Compound  Symmetry  Method  Result
rhombohedral La6BiO12  R-3  r2SCAN meta-GGA  E_f -3.12 eV atom⁻¹
orthorhombic Ba3In2Sn9  Immm  r2SCAN meta-GGA  atomic volume 31.9 Å3/atom